First-principles data

compound & case & method & result \\
\hline
gaseous ZrCl3(dmp)⁻ & doublet, anion of: trichloro(3-dimethylaminopropyl)zirconium & ωB97X-D3(BJ) & shortest Zr–Cl bond length (central atom to ligand) 2.465 Å; max. central atom-ligand distance d(Zr-Cl) 2.494 Å; center–ligand internuclear distance R(Zr–C) 2.292 Å; zirconium–nitrogen distance 2.486 Å; smallest carbon–zirconium–chlorine angle 90 deg; widest C–Zr–Cl angle 140 deg \\
gaseous ZrCl4(NCMe)⁻ & doublet, in loosely held pieces, anion of: (acetonitrile)tetrachlorozirconium & ωB97X-D3(BJ) & minimum internuclear distance r$_{min}$(Zr–Cl) 2.414 Å; zirconium–nitrogen distance 6.439 Å \\
gaseous ZrCl4(NH3)⁺ & doublet, cation of: amminetetrachlorozirconium & ωB97X-D3(BJ) & shortest Zr–Cl bond length (central atom to ligand) 2.279 Å; max. central atom-ligand distance d(Zr-Cl) 2.464 Å; zirconium–nitrogen distance 2.305 Å; smallest Cl–Zr–Cl bond angle 63 deg; largest Cl–Zr–Cl bond angle 123 deg; smallest chlorine–zirconium–nitrogen angle 82 deg \\
gaseous ZrCl2(OMe)2⁻ & doublet, anion of: dichlorodimethoxozirconium & ωB97X-D3(BJ) & shortest Zr–Cl bond length (central atom to ligand) 2.469 Å; max. central atom-ligand distance d(Zr-Cl) 2.493 Å; center–ligand internuclear distance R(Zr–O) 1.978 Å; θ_Cl-Zr-Cl 148 deg; smallest chlorine–zirconium–oxygen angle 89 deg; widest Cl–Zr–O angle 99 deg \\
gaseous ZrCl3(hmds) & hmds: bis(trimethylsilyl)amido & PBE0-D3(BJ) & shortest Zr-Cl distance, centre to ligand 2.340 Å; max. Zr-Cl bond length (central atom to ligand) 2.354 Å; Zr-N internuclear separation (center-ligand) 1.989 Å; IAO atomic charge at the Zr center 1.31 e; net Bader charge on the Zr center 2.38 e \\
gaseous ZrCl3(OtBu)⁻ & doublet, anion of: (tert-butoxo)trichlorozirconium & ωB97X-D3(BJ) & shortest Zr–Cl bond length (central atom to ligand) 2.448 Å; max. central atom-ligand distance d(Zr-Cl) 2.459 Å; zirconium–oxygen distance 1.952 Å; smallest Cl–Zr–Cl bond angle 96 deg; largest Cl–Zr–Cl bond angle 138 deg; smallest chlorine–zirconium–oxygen angle 96 deg \\
gaseous ZrCl3(acac) & name: (acetylacetonato)trichlorozirconium & ωB97X-D3(BJ) & shortest Zr–Cl bond length (central atom to ligand) 2.342 Å; max. central atom-ligand distance d(Zr-Cl) 2.363 Å; shortest Zr–O bond length (central atom to ligand) 2.058 Å; max. central atom-ligand distance d(Zr-O) 2.137 Å; smallest Cl–Zr–Cl bond angle 99 deg; largest Cl–Zr–Cl bond angle 116 deg \\
gaseous ZrCl4(OH2)⁺ & doublet, cation of: aquatetrachlorozirconium & ωB97X-D3(BJ) & shortest Zr–Cl bond length (central atom to ligand) 2.269 Å; max. central atom-ligand distance d(Zr-Cl) 2.464 Å; zirconium–oxygen distance 2.222 Å; smallest Cl–Zr–Cl bond angle 64 deg; largest Cl–Zr–Cl bond angle 130 deg; smallest chlorine–zirconium–oxygen angle 83 deg \\
gaseous ZrCl4(AsH3)⁺ & doublet, cation of: (arsine)tetrachlorozirconium & ωB97X-D3(BJ) & shortest Zr–Cl bond length (central atom to ligand) 2.277 Å; max. central atom-ligand distance d(Zr-Cl) 2.332 Å; zirconium–arsenic distance 3.174 Å; smallest arsenic–zirconium–chlorine angle 66 deg; widest As–Zr–Cl angle 179 deg; smallest Cl–Zr–Cl bond angle 104 deg \\
gaseous ZrCl4(NHMe2)⁺ & doublet, in loosely held pieces, cation of: tetrachloro(dimethylamine)zirconium & ωB97X-D3(BJ) & minimum internuclear distance r$_{min}$(Zr–Cl) 2.287 Å; zirconium–nitrogen distance 4.227 Å \\